When chalcopyrite MgSnP2 is calculated with hybrid DFT (HSE06), the minimum direct CB1–CB2 splitting near the CBM (HSE06, up to 5 eV) is 0.07 eV.

We ran hybrid DFT (HSE06) on orthorhombic ZnGeN2 in Pna21 and found that its minimum direct CB1–CB2 splitting near the CBM (HSE06, up to 5 eV) is 2.48 eV.

When AgZn2GaTe4 in Cm is calculated with hybrid DFT (HSE06), the minimum direct CB1–CB2 splitting near the CBM (HSE06, up to 5 eV) is 0.98 eV.

When Ba1 Bi2 O4 in C2/m is calculated with hybrid DFT (HSE06), the minimum direct CB1–CB2 splitting near the CBM (HSE06, up to 5 eV) is 0.43 eV and the average in-plane electron effective mass (HSE06) is 0.346 m_0.

We ran hybrid DFT (HSE06) on wurtzite-derived zinc silicon nitride (carriers: electrons) and found that its minimum direct CB1–CB2 splitting near the CBM (HSE06, up to 5 eV) is 1.92 eV.

We ran hybrid DFT (HSE06) on Ga2 Ge1 Te1 in I-42d and found that its minimum direct CB1–CB2 splitting near the CBM (HSE06, up to 5 eV) is 0.01 eV.

We ran hybrid DFT (HSE06) on Ag2BeGeSe4 in I-4 and found that its minimum direct CB1–CB2 splitting near the CBM (HSE06, up to 5 eV) is 1.33 eV.

We ran hybrid DFT (HSE06) on defect chalcopyrite cadmium indium telluride and found that its minimum direct CB1–CB2 splitting near the CBM (HSE06, up to 5 eV) is 0.62 eV.